Calculated properties

tetragonal Cd2Pt2La in I4/mmm, tetragonal was studied in r²SCAN, where its density of states within about 0.2 eV of the Fermi level equals 0.464 states/eV per atom, its Drude plasma energy (mean over directions) equals 4.774 eV, its Drude plasma energy (in the basal plane) equals 4.526 eV, its Drude plasma energy (along c) equals 5.233 eV, its resistivity times mean free path, ρλ (mean over directions) equals 14.84 10⁻¹⁶ Ω m² and its resistivity times mean free path, ρλ (in the basal plane) equals 16.28 10⁻¹⁶ Ω m².
trigonal Al3Cu4Ir in P3m1, trigonal was studied in MACE-MPA-0 (machine-learned potential), where its formation energy equals -0.10 eV per atom.
Within PBEsol, trigonal Al3BN3P in P3m1, trigonal is found to have a formation energy of -1.13 eV per atom.
cubic SnCuAuZr in F-43m, cubic was studied in MACE-MPA-0 (machine-learned potential) (remark: doubtful: the cell is unstable against strain in DFT), where its elastic constant C11 equals 104.5 GPa, its elastic constant C12 equals 109.0 GPa and its elastic constant C44 equals 21.90 GPa.
Within HSE06, Sc2Ga in I4/mmm is found to have a bulk modulus of 72 GPa.
Within r²SCAN+D3(BJ), TiClI3 in P63mc (at 1.5 GPa) is found to have a lowest optical phonon at the zone centre (negative if imaginary) of 12.27 cm⁻¹.
trigonal Ni2LaMgSi2 in P-3m1, trigonal was studied in LDA, where its volume equals 16.2 Å³ per atom.
hexagonal AlZr2 in P6_3/mmc, hexagonal (constrained to the Ti2Al lattice) was studied in PBEsol, where its lowest optical phonon at the zone centre (negative if imaginary) equals 112.1 cm⁻¹.